DFT results

NaCuC2 in P4/mmm, +1% uniaxial strain along [100], other dimensions held; DD-r2SCANH; calculated electronic band gap: 2.6 eV
W2Ru3Al in P4/mmm, in the unit cell of Ti2Ru3Al; r²SCAN; calculated electronic band gap: 0.0 eV
HfTeS4 in C2/m; r2SCAN+D3(BJ); calculated electronic band gap: 1.1 eV
ordered In0.5Al0.5N in R-3m, at 10 gigapascals; DD-PBE0; calculated electronic band gap: 3.4 eV [measured: In0.5Al0.5N (alloy, wurtzite, P63mc): optical gap 2.56 eV (film, sputtered on sapphire, degenerate n-type 10^20-10^21 cm-3, Burstein-Moss shifted)]
MoSi2-type AlAu2; SCAN+rVV10; calculated electronic band gap: 0.0 eV [measured: AlAu2 (phase not stated): band gap 0 eV (metallic, no gap)]
Ba2RhVO6 in Fm-3m, in the unit cell of Ba2RhTaO6; PBE0-1/3; calculated electronic band gap: 3.2 eV
In2AlSb3 in Cm; HSE12s; calculated electronic band gap: 0.0 eV
ordered P2Se0.75S0.25 in Cm; rVV10; calculated electronic band gap: 0.0 eV
ordered AlP0.8As0.2 in I-4m2, at 3 gigapascals; HSE; calculated electronic band gap: 2.1 eV
ZnLaCoAl2 in P4/mmm; LDA; calculated electronic band gap: 0.0 eV
Cs2CaCd2S4 in C2/m, -2.4% [100] uniaxial strain; r2SCAN+SOC; calculated electronic band gap: 2.4 eV
wurtzite MgSe, biaxially strained by +2.4% in the (10-10) plane; evGW0@PBEsol; calculated electronic band gap: 4.1 eV [measured: unstrained MgSe (zinc blende, F-43m): band gap 4.05 eV (300 K)]